DFT results

When MgCd3ZnTe5 in R3m is calculated with LDA, the mean atomic volume is 32.0 Å3/atom.
We ran r2SCAN on SrAlGaB2O7 in R3 ((0001)-plane biaxial strain: +3%) (remark: without LO-TO splitting) and found that its highest Γ-point phonon frequency is 1245 cm^-1.
We ran r2SCAN on Ac2SeSBr2 in P-4m2 (+1.5% biaxial strain in (001), no Poisson relaxation) and found that its theoretical lowest direct bandgap is 3.645 eV.
In experiments on unstrained NbN (phase not stated), the resistivity is 78 μΩ cm. We ran PBEsol on δ′-niobium nitride in P63/mmc (uniaxially strained by +1.6% along [0001], zero transverse strain) and found that its bulk resistivity at room temperature is 16.8 micro-ohm cm.
We ran r2SCAN on YMnFeSi2 in I-4m2 and found that its net magnetization is 0.82 μB per atom.
When Sr5MgN2Sb2 in I4/mmm is calculated with PBEsol, the VRH shear modulus G is 43.22 GPa, the polycrystalline Young's modulus (Hill) is 102.3 GPa, the largest normal-mode wavenumber at the simulation cell's Brillouin-zone center is 421.9 cm^-1, the Poisson's ratio from the Hill-averaged bulk and shear moduli is 0.184, the polycrystalline P-wave velocity is 4.806 km s⁻¹ and the polycrystalline shear wave velocity is 2.991 km s⁻¹.
When hafnon (hafnium silicate) is calculated with PET-OMAD-S (machine-learned potential), the bulk modulus is 222 GPa.
We ran PBEsol on ZrTa2Ti3 in P4/mmm and found that its ρλ perpendicular to the c-axis is 6.738 10⁻¹⁶ Ω m², its ρ_0 × λ (∥ c) is 9.883 10⁻¹⁶ Ω m², its Poisson's ratio from the Hill-averaged bulk and shear moduli is 0.390, its polycrystalline P-wave velocity is 4.253 km s⁻¹, its polycrystalline shear wave velocity is 1.810 km s⁻¹ and its Debye characteristic temperature from elastic data is 233.0 K.